Crystal & Space group & System & Method & Remark & Result \\
\hline
Mg10GeBi & C2 & +1.6% (001) biaxial strain & DFT-PBE & - & longest distance from Bi to its first shell of neighbours 3.300 Å; strain normal to the (001) plane -1.656 % \\
CuAuBi2S4 & Pm & -0.75% (001) biaxial strain & DFT-PBEsol & - & longest distance from Bi to its first shell of neighbours 3.418 Å; strain normal to the (001) plane 0.861 % \\
Bi3SbTe6 & Pm & -1.5% (001) biaxial strain & PBE+D3(BJ) & - & longest distance from Bi to its first shell of neighbours 3.238 Å; strain normal to the (001) plane 1.648 % \\
VBiS4 & P2/m & -0.75% [010] uniaxial strain & PBE+D3(BJ) & - & longest distance from Bi to its first shell of neighbours 2.720 Å; mean transverse strain 0.177 % \\
Bi2AgS3Br & P21/m & -1.2% [100] uniaxial strain & DFT-PBEsol & - & longest distance from Bi to its first shell of neighbours 3.212 Å; mean transverse strain 0.410 % \\
Ba8NBi4F & C2/m & +1% [001] uniaxial strain & DFT (LDA) & - & longest distance from Bi to its first shell of neighbours 3.867 Å; mean transverse strain -0.205 % \\
Bi4Cd4CaSr & P2/m & -3% (001) biaxial strain & DFT-PBEsol & - & longest distance from Bi to its first shell of neighbours 3.308 Å; strain normal to the (001) plane 2.637 % \\
GeBiSbTe4 & C2/m & -2% (001) biaxial strain & DFT-PBE & - & longest distance from Bi to its first shell of neighbours 3.332 Å; strain normal to the (001) plane 2.187 % \\
Cd3PBi & Cmme & at 1 GPa & DFT-PBEsol & - & longest distance from Bi to its first shell of neighbours 3.293 Å; change in volume -2.006 % \\
Bi2Sb2P3I3 & Cm & -0.5% biaxial strain in the (001) plane & PBE+D3(BJ) & - & longest distance from Bi to its first shell of neighbours 2.676 Å; strain normal to the (001) plane 0.576 % \\
BiSbS3 & C2 & +2.4% (100) biaxial strain & DFT-PBE & - & longest distance from Bi to its first shell of neighbours 2.643 Å; strain normal to the (100) plane -1.514 % \\
BiCuS2 & Pnma & - & DFT-PBE & - & longest distance from Bi to its first shell of neighbours 2.701 Å \\
BiSn2Ni3Cu & Cm & -2% [001] uniaxial strain & DFT-PBEsol & - & longest distance from Bi to its first shell of neighbours 2.840 Å; mean transverse strain 0.775 % \\
In3PAsBi & Pm & -0.8% (001) biaxial strain & DFT-PBE & - & longest distance from Bi to its first shell of neighbours 2.915 Å; strain normal to the (001) plane 0.473 % \\
BiCuTeSe & Pmc21 & +3% (100) biaxial strain & DFT-PBE & - & longest distance from Bi to its first shell of neighbours 3.333 Å; strain normal to the (100) plane -1.622 % \\
BiAl10InBa10 & Pmm2 & +2.4% (001) biaxial strain & DFT-r2SCAN & - & longest distance from Bi to its first shell of neighbours 3.801 Å; strain normal to the (001) plane -1.110 % \\
PbBiO2Cl & Cmcm & - & DFT-PBE & - & longest distance from Bi to its first shell of neighbours 2.247 Å \\
Cu2BiSbS4 & P21/m & -2.4% uniaxial strain along [010] & DFT-PBE & - & longest distance from Bi to its first shell of neighbours 2.675 Å; mean transverse strain 0.737 % \\
BiGaNi2 & Pmn21 & -0.75% [001] uniaxial strain & DFT-PBE & - & longest distance from Bi to its first shell of neighbours 3.435 Å; mean transverse strain 0.302 % \\
Bi2Se3 & Pnma & +1% (100) biaxial strain & PBE+D3(BJ) & - & longest distance from Bi to its first shell of neighbours 3.415 Å; strain normal to the (100) plane -0.890 % \\
Bi2Al4O9 & Pbam & -1% uniaxial strain along [010] & DFT-PBE & - & longest distance from Bi to its first shell of neighbours 2.397 Å; mean transverse strain 0.291 % \\
Bi2Al2Li3 & C2/m & -1.6% (100) biaxial strain & DFT-PBEsol & - & longest distance from Bi to its first shell of neighbours 2.964 Å; strain normal to the (100) plane 1.393 % \\
AlFeBi2O6 & Pmm2 & - & rev-vdW-DF2 & not the ground state & longest distance from Bi to its first shell of neighbours 2.334 Å \\
Bi2TiS6 & Fdd2 & +0.75% (001) biaxial strain & DFT-PBE & - & longest distance from Bi to its first shell of neighbours 2.716 Å; strain normal to the (001) plane -0.216 % \\